DFT results

With HSE06, we obtain for the potassium-gallium pair (Kᵢ–Ga_Si) in alpha-quartz silicon(IV) oxide (charge +1, spin 1/2, about C1 symmetry, nucleus: K with 8 O at 2.42 to 3.07 Å, part of the defect, 3.27 Å from the atom with the most spin) (remark: HSE06, which gave the structure, may spread the hole too far; the isotropic part lacks core polarization) an isotropic ³⁹K hyperfine coupling a of -0.21 MHz and an anisotropic ³⁹K hyperfine constant b (A∥ = a + 2b) of 0.06 MHz.